Simulation summary

| crystal | space group | case | method | result |
|---|---|---|---|---|
| Mg5TaO6 | C2/m | - | MACE-MPA-0 (machine-learned potential) | bulk modulus B 198 GPa |
| ordered Cs0.5Rb0.5TlHgS2 | P2 | under biaxial strain of +0.5% in the (001) plane | GGA-PBEsol | E(ε) − E(0) 0.082 meV atom⁻¹; avg. in-plane stress (+ = tension) 0.079 GPa |